First-principles data

Formula & Symmetry & Functional & Remark & Magnetic moment [μB per atom] \\
\hline
tetragonal O4 Sb2 V1 & No. 135 & r²SCAN & - & 0.00 \\
monoclinic Nb1 S3 V1 & No. 11 & r2SCAN+rVV10 & the magnetic order is undecided & 0.33 \\
tetragonal Ni2 O4 Zr1 & No. 115 & r2SCAN+U & - & 0.00 \\
Be4SiC3 & I-4m2 & r²SCAN & - & 0.00 \\